DFT results

According to r2SCAN shifted to the HSE06 gap, MnGe$_{4}$Se$_{5}$ [I4, #79] has a n(E ⊥ c) at 589 nm of 5.58 and an index of refraction for c-polarized light (589 nm) of 4.96.